Simulation summary

[MACE-MPA-0+D3(BJ) (machine-learned potential)] WMoSe2Te2 (Cm): lowest q = 0 optical phonon frequency ν_opt (minus sign if imaginary) = 93.25 cm^-1
[HSE06] FeCo4Ge (100) (C2/m), 14.9 Å film: electronic DOS in a window of about ±0.2 eV centered on the Fermi energy = 0.212 states/eV per atom, spin polarization near the Fermi level = 2.09 %, largest local magnetic moment (spin contribution) = 3.192 Bohr magnetons
[r²SCAN+SOC] LaRhP (I41md), C substituting for P, 1 in 10: electronic DOS in a window of about ±0.4 eV centered on the Fermi energy = 0.515 states/eV per atom
[r2SCAN] A15 Nb3Ge (Pm-3n), Li substituting for Ge, 25% Li: lattice parameter a = 5.154 Å, average distance from the dopant site to its 12 nearest neighbors = 2.922 Å, relative variation of the volume per atom = 0.380 %